{"compound": "C1 N4 Na4 Si1", "space_group": "C2/m, monoclinic", "method": "r2SCAN", "average distance between Na and its 5 nearest neighbours [Å]": 2.536}